First-principles data

Formula & Symmetry & Functional & Result \\
\hline
Na2InAlS4 & I-4 & r2SCAN+rVV10 & electric field gradient V_zz at In 5.43 ×10²¹ V/m²; η of the EFG at In 0.00; unsigned quadrupole coupling constant (QCC) of In 101 MHz; highest zero-field quadrupole resonance frequency of the In nuclei 16.9 MHz; electric field gradient V_zz at Al 1.51 ×10²¹ V/m²; η of the EFG at Al 0.00 \\
Ho3(SeO3)4F & P63mc & r²SCAN & compression modulus 59 GPa \\
Tl3RhF7 & P1 & HSE & magnitude of the largest Rh magnetic moment within atomic spheres 0.58 μB \\
TlCaInCl6 & P-31c & r2SCAN+rVV10 & m_h* (ab plane) 1.7 m_e; m*_h,∥c 0.81 m_e \\
Cs3MnCl5 & I4/mcm & r2SCAN+U+rVV10 & 5p orbital population per Cs atom (occupied states) 6.0; centroid of the occupied Cs 5p PDOS (E_VBM = 0) -6.33 eV; 3d orbital population per Mn atom (occupied states) 5.2; centroid of the occupied Mn 3d PDOS (E_VBM = 0) -2.33 eV; 3p orbital population per Cl atom (occupied states) 5.7; centroid of the occupied Cl 3p PDOS (E_VBM = 0) -1.40 eV \\
Hf3Rh2C2 & I4/mmm & r²SCAN & formation energy from the elements -1.0 eV per atom \\
TaRhAu2 & Pmma & r²SCAN & ε_1 at 633 nm 5.2; absorptive part ε_2 of the complex permittivity for 633 nm light 22 \\
Ca2AgAl4Si3 & P-4m2 & r²SCAN & partial DOS of Ca 3d states at E_F per eV and Ca atom 0.36; partial DOS of Ag 4d states at E_F per eV and Ag atom 0.071; partial DOS of Al 3p states at E_F per eV and Al atom 0.33; partial DOS of Si 3p states at E_F per eV and Si atom 0.16 \\
NiPdGa & P4/nmm & r²SCAN & resistivity × MFP, worst axis 10.7 ×10⁻¹⁶ Ω m² \\
Ta2Pd9Te & P4/mmm & r²SCAN & V/N 16 Å³/atom \\
RbPbTiCl6 & P1 & r2SCAN+U+rVV10 & magnetic moment 0.1 μ_B/atom \\
Mg10Zn3Ga3 & P-62m & r²SCAN & partial DOS of Zn 3d states at E_F per eV and Zn atom 0.005; partial DOS of Ga 4s states at E_F per eV and Ga atom 0.053; partial DOS of Ga 4p states at E_F per eV and Ga atom 0.61 \\